First-principles data

C14 ScOs₂; LAK (remark: not checked against measurements); AFS (sum of spin-up and spin-down): 28.0 Å⁻²; mean Fermi velocity vF: 3.71 ×10⁵ m/s; density of states at the Fermi level: 0.871 states/(eV atom)